crystal & system & method & remark & isotropic ¹⁷⁷Hf hyperfine coupling a [MHz] & axial ¹⁷⁷Hf hyperfine coupling b (A∥ = a + 2b) [MHz] \\
\hline
ferroelectric orthorhombic HfO2 & Si_{Hf}, charge +1, spin 1/2, about C1 symmetry, nucleus: Hf with 7 O at 2.10 to 2.24 Å, 3.62 Å from the atom with the most spin & r2SCAN on HSE06 geometries & the electron may be partly the host's own; the isotropic part lacks core polarization & -9.26 & 0.21 \\